First-principles data

r2SCAN meta-GGA predicts that TiMo2Pt (P42/mmc) has a volume of 15.6 Å³/atom.

r²SCAN-L gives TiRhPtAl (I-4m2) (remark: doubtful: the average over energy may be far from the value at the Fermi level itself, and can even change the other way) a density of states within about 0.2 eV of the Fermi level of 0.428 states/eV per atom.

r2SCAN meta-GGA predicts that Lu2Sc2N2O3 (Cm) has a formation energy of -2.86 eV/atom.

GGA-PBEsol predicts that MgAgSn (F-43m) has a formation energy of -0.20 eV/atom.

rev-vdW-DF2 gives AlBN2 (Cm) (+1.5% biaxial strain in the (001) plane) a calculated band gap of 2.97 eV.

PET-OMAD-S (machine-learned potential) predicts that AlBP2 (Cm) has a bulk modulus of 110 GPa.

HSE06 hybrid DFT gives Cd3ZnTe3S (Pmm2) a mean distance from Te to its 4 nearest neighbours of 2.792 Å.

r2SCAN meta-GGA predicts that In3S (R-3m) has a formation energy of -0.29 eV/atom.

HSE06 hybrid DFT predicts that ZrRh2Pd (P4/mmm) has an elastic Debye temperature of 422.3 K.

GGA-PBEsol predicts that CsKH2I4 (I422) (at p = 1.5 GPa) (remark: without LO-TO splitting) has a highest zone-center phonon of 963 cm-1.

vdW-DF3-opt1 gives Y2H2SeS3 (Pm) a volume of 21.3 Å³/atom.

BEEF-vdW gives In2GaAl3P6 (C222) (remark: doubtful: it includes the strain energy of another functional's geometry) a formation energy of -0.45 eV/atom.

DSH predicts that SrMg2P2 (P-3m1) has a calculated band gap of 2.40 eV.

HSE06 hybrid DFT gives TiNbMoRu (F-43m) a bulk modulus of 234 GPa.

GGA-PBEsol predicts that Ta2CrMn2Re (C2/m) has a volume of 13.8 Å³/atom.

BEEF-vdW gives tetradymite-type Hf2PTe2 (R-3m) a lowest optical phonon at the zone centre (negative if imaginary) of 65.21 cm⁻¹.